In at the Σ5 (001) twist grain boundary in fcc Cu, substituting on the most open Cu site, one solute atom per 0.64 nm² | r2SCAN (remark: this method missed its lab check) | impurity segregation energy with respect to the substitutional position in bulk Cu (negative = attractive) -0.71 eV